First-principles data

DFT-PBEsol predicts that the point defect Nᵢ× in Ti₄P₃ in I4̄3d (28-atom cell) has a density of states within about 0.4 eV of the Fermi level of 0.635 states/eV per atom.
DFT-r2SCAN gives the (010) surface of La2Mn2CGe2 in C2/m (10.2 Å film) a net magnetic moment of 1.00 μB per atom.